ordered MgS₀.₅Te₀.₅ (112̄0) (space group R3m, rhombohedral) (film 8.5 angstroms in thickness) was studied in r²SCAN+D4+SOC (remark: doubtful: it includes the strain energy of another functional's geometry), where its γ_surf equals 0.45 J/m2.
Sc₂ZrZn (110) (space group P4/mmm, tetragonal) (film 6.8 angstroms in thickness) was studied in hybrid DFT (HSE06) (remark: doubtful: it includes the strain energy of another functional's geometry), where its γ_surf equals 1.42 J/m2.
Rh₃Ga (111) (space group Pm3̄m, cubic) (film 13.1 angstroms in thickness) was studied in AM05 (remark: doubtful: it includes the strain energy of another functional's geometry), where its γ_surf equals 1.85 J/m2.
Within hybrid DFT (HSE06), Ba₃Au₄ (010) (space group Immm, orthorhombic) (film 11.7 angstroms in thickness) (remark: doubtful: it includes the strain energy of another functional's geometry) is found to have a γ_surf of 0.52 J/m2.
Ti₆C₅O (010) (space group C2/m, monoclinic) (film 13.6 angstroms in thickness) was studied in MACE-MPA-0 (machine-learned potential), where its γ_surf equals 3.94 J/m2.
Sc₄AgZn₅ (110) (space group P4/mmm, tetragonal) (film 9.3 angstroms in thickness) was studied in DFT (r2SCAN), where its γ_surf equals 1.28 J/m2.
Ti₂Nb₃N₅ (100) (space group C2/m, monoclinic) (film 10.2 angstroms in thickness) was studied in hybrid DFT (HSE06) (remark: doubtful: it includes the strain energy of another functional's geometry), where its γ_surf equals 1.60 J/m2.
Within DFT (r2SCAN), MgZr₆Bi₂ (101̄0) (space group P6̄2m, hexagonal) (film 6.7 angstroms in thickness) is found to have a γ_surf of 1.44 J/m2.
Within hybrid DFT (HSE06), ThAsS (101) (space group P4/nmm, tetragonal) (film 3.6 angstroms in thickness) (remark: doubtful: it includes the strain energy of another functional's geometry) is found to have a γ_surf of 0.91 J/m2.
Within PET-OMAD-S (machine-learned potential), In₃Se₂ (101̄1) (space group R3̄m, rhombohedral) (film 3.5 angstroms in thickness) is found to have a γ_surf of 0.56 J/m2.
The (0001) surface of Pt7Pd2 (space group P-31m) (13.5 Å film) was studied in DFT (LDA) (remark: doubtful: it includes the strain energy of another functional's geometry), where its γ_surf equals 1.98 J/m2.
The (100) surface of HfNb2Si2 (space group P4/mbm) (13.6 Å film) was studied in WC (remark: doubtful: it includes the strain energy of another functional's geometry), where its γ_surf equals 2.81 J/m2.
BaAuO₂ (112̄0) (space group P6₃/mmc, hexagonal) (film 8.4 angstroms in thickness) was studied in MACE-MPA-0 (machine-learned potential), where its γ_surf equals 0.41 J/m2.
Mg₂Ag₃In (112̄0) (space group P3̄m1, trigonal) (film 7.0 angstroms in thickness) was studied in r²SCAN+D3(BJ)-ATM, where its γ_surf equals 0.99 J/m2.
Hf₂Ni₃CuAl₂ (112̄0) (space group P3m1, trigonal) (film 4.1 angstroms in thickness) was studied in DFT (r2SCAN), where its γ_surf equals 2.16 J/m2.
The (111) surface of NpH2 (space group Fm-3m) (14.8 Å film) was studied in PBEsol+SOC (remark: not the ground state; doubtful: differences from other cells or methods may come from unequal k-meshes, smearings or other settings), where its γ_surf equals 1.18 J/m2.